Simulation summary

## triclinic ordered Mg2In2.5Ga0.5 in P-1
DFT-r2SCAN results
shear modulus: 16 GPa
Young's modulus: 43 GPa

## Sc2HfO5 in Cmcm
DFT-r2SCAN results
shear modulus: 69 GPa
Young's modulus: 182 GPa

## tetragonal Ti4TaC4 in I4/m
DFT-r2SCAN results
shear modulus: 160 GPa
Young's modulus: 389 GPa

## tetragonal Ga2SnBi2 in I4/mmm
r2SCAN+rVV10 results
shear modulus: 12 GPa
Young's modulus: 34 GPa